Simulation summary

Formula  Case  Theory  Remark  Energy of the transition state relative to the gas-phase reactant [eV]
reaction N2H4* → 2 NH2* on Ru(0001) precovered with 3.1 Me-amd per nm²  1.59 nm² cell, Me-amd: N,N'-dimethylacetamidinate  optB88-vdW//rev-vdW-DF2  the same calculation in rev-vdW-DF2 missed its lab check on clean surfaces' barriers; any barrier to entering the layer is left out  -0.22
the reaction MoCp2Cl2* → Mo(cyclo[CCHCHCHCH])CpCl2* + H* on Mo(110) precovered with 1.7 (Cp) per nm²  1.75 nm² cell  r²SCAN+rVV10//rev-vdW-DF2  the same calculation in rev-vdW-DF2 missed its lab check on clean surfaces' barriers; the barrier may be too low, as DFT didn't follow the whole path; any barrier to entering the layer is left out  -2.61
the reaction NH3* → NH2* + H* on Ir(111) precovered with 1.9 CH2CHCH2 per nm²  1.03 nm² cell  r²SCAN+rVV10//rev-vdW-DF2  the same calculation in rev-vdW-DF2 missed its lab check on clean surfaces' barriers; any barrier to entering the layer is left out  0.15
the reaction CH3CH2I* → CH3CHI* + H* on Rh(111) precovered with 1.9 acac per nm²  1.57 nm² cell, acac: acetylacetonate  r²SCAN+rVV10//rev-vdW-DF2  the same calculation in rev-vdW-DF2 missed its lab check on clean surfaces' barriers; any barrier to entering the layer is left out; the slab's lower magnetic state isn't used  -0.61